First-principles data

Ca1 O6 Pb2 U1 [P21/c, No. 14] by r2SCAN -> elastic constant C46 0.6 GPa
Nb1 S4 W1 [Pm, No. 6] by r²SCAN+rVV10 -> Vzz at the Nb nucleus -5.76 ×10²¹ V/m², electric field gradient asymmetry η at the niobium nucleus 0.01, magnitude of the Nb quadrupole coupling constant 44.5 MHz, max. NQR freq. (Nb) 7.42 MHz, Vzz at the W nucleus -16.5 ×10²¹ V/m², electric field gradient asymmetry η at the tungsten nucleus 0.07